Formula  Case  Theory  Remark  C_Q (e²qQ/h) of ⁷¹Ga [MHz]  EFG asymmetry parameter η
amorphous In-Ga oxide (In:Ga = 1:5)  Ga atom (with a share of the trapped electrons; neighbours O at 1.87, 1.88 and 1.92 Å; nearest metal Ga at 2.41 Å; 2.88 Å from the defect) at interstitial H (charge -1; as a hydroxyl; nearest metals Ga at 2.6 Å, Ga at 2.7 Å, Ga at 2.8 Å, Ga at 2.9 Å and Ga at 3.0 Å)  LAK on r²SCAN geometries  such values missed their lab check; a learned potential made the glass; metals trap two of the electrons, and in HSE06 such forms are almost never as stable as charge +1; includes a lasting rearrangement of the glass  -22.8  0.54